| Compound | Space group | Functional | E_f [eV atom⁻¹] |
|---|---|---|---|
| Cu1 Mg1 Sr2 | P4mm | rVV10 | 0.00 |
| Cu1 Ti1 Y1 | P4/nmm | HSE06 | -0.04 |